First-principles data

Within DFT-r2SCAN, Ca3Ru2NiO9 in Cmcm, no. 63 is found to have a maximum spin magnetic moment on a single atom of 1.740 Bohr magnetons.
RbNiMo2O8 in P-3m1, no. 164 was studied in PBE+U, where its maximum spin magnetic moment on a single atom equals 1.720 Bohr magnetons.
Within LAK, EuSrHfSnO6 in F-43m, no. 216 is found to have a maximum spin magnetic moment on a single atom of 6.524 Bohr magnetons.
Within PBE+U, CoVF5 in C2/c, no. 15 is found to have a maximum spin magnetic moment on a single atom of 2.810 Bohr magnetons.